{"compound": "RbBa2P5O15", "space_group": "Pc, #7", "method": "r2SCAN shifted to the HSE06 gap", "long-wavelength index of refraction": 1.59, "electronic dielectric constant": 2.52, "n(589 nm)": 1.60, "zero-frequency electronic birefringence Δn(0)": 0.009, "optical anisotropy Δn (589 nm)": 0.009, "νd": 80}